DFT results

Q: What does ωB97M-V/SMD//B3LYP-D4 give for the TS of H₃O⁺-assisted aqueous acid hydrolysis of the In–N bond in the In(NH₂)₂(NH₃)–NHIn(NH₂)₂(NH₃) cluster model of InN (3 further explicit waters, etchant at 1 mol/L, hydrolysis; at this point: In-N breaks)?
A: The In–N(leaving group) Wiberg bond index is 0.07, the IAO partial charge of the central In is 1.54 e and the q_IAO(leaving N) is -1.05 e.

Q: What does DFT-r2SCAN give for O at the N position next to Ti at the Al position in wurtzite aluminum nitride (charge-state-specific ground-state geometry) (remark: not checked against measurements)?
A: The relaxation volume for q = +1, E_F at the VBM is 3.6 Å³, the relaxation volume in charge state +1 with the Fermi level at the conduction band minimum is 10.3 Å³, the ∂E^f/∂ε_biax, (001) plane, tensile ε > 0, q = +1, E_F = VBM is -40 meV/%, the minimum ∂E_form/∂ε over orientations, uniaxial tension along [100] with lateral relaxation, charge state +1, Fermi level at E_v is -19 meV/% and the max ∂E_form/∂ε for [100] uniaxial stress, tension positive, maximum taken over orientations, charge state q = +1, ε_F = VBM is -5 meV/%.